Compound & Space group & Method & Result \\
\hline
LiZnGa intermetallic & No. 187 & DFT (r2SCAN) & flat-surface absorptance averaged over the solar spectrum 29 %; plasmonic quality factor −ε1/ε2 at 250 nm 1.94; R at 250 nm 72 %; visible light transmittance of a film 10 nm thick 19 % \\
RbLiP & I4/mmm & r²SCAN+rVV10 & formation enthalpy -0.53 eV atom⁻¹ \\